First-principles data

r2SCAN gives RhNi2Ag3 (P4/mmm) (on the lattice of RhNi2Zn3) (remark: without LO-TO splitting) a highest optical phonon frequency at Γ of 306 cm-1.

SevenNet-l3i5 (machine-learned potential) gives VGaF6 (R-3) (remark: without LO-TO splitting) a highest optical phonon frequency at Γ of 637 cm-1.

r2SCAN gives CoPdNi4 (Cmmm) (+2.25% biaxial strain in the (001) plane) (remark: without LO-TO splitting) a highest optical phonon frequency at Γ of 271 cm-1.

HSE06 predicts that Ti3Mo2Pt (P4/mmm) (at 6 GPa) (remark: without LO-TO splitting) has a highest optical phonon frequency at Γ of 309 cm-1.

HSE06 predicts that InAl2As2Sb (Pm) (on the lattice of GaAl2As2Sb) (remark: without LO-TO splitting) has a highest optical phonon frequency at Γ of 386 cm-1.

PET-OMAD-S (machine-learned potential) gives HfSeH2 (Pmn21) (remark: without LO-TO splitting) a highest optical phonon frequency at Γ of 1403 cm-1.

r2SCAN gives ZrHfNbN3 (P3m1) (-1.5% biaxial strain in the (0001) plane) (remark: without LO-TO splitting) a highest optical phonon frequency at Γ of 547 cm-1.

PBEsol predicts that AuGa (Pnma) (remark: without LO-TO splitting) has a highest optical phonon frequency at Γ of 203 cm-1.

PET-OMat-S (machine-learned potential) gives ZrCu2Ni2Ga (Imm2) (+0.5% biaxial strain in the (001) plane) (remark: without LO-TO splitting) a highest optical phonon frequency at Γ of 357 cm-1.

PBEsol gives metallic rhodium (Rh) (R-3m) (remark: without LO-TO splitting) a highest optical phonon frequency at Γ of 236 cm-1.

r2SCAN gives SrAg2PbS4 (I-42m) (+0.75% uniaxial strain along [100]) (remark: without LO-TO splitting) a highest optical phonon frequency at Γ of 300 cm-1.

SevenNet-0+D3(BJ) (machine-learned potential) gives C5H3ClN2O2 (P1) (at 6 GPa) (remark: without LO-TO splitting) a highest optical phonon frequency at Γ of 3344 cm-1.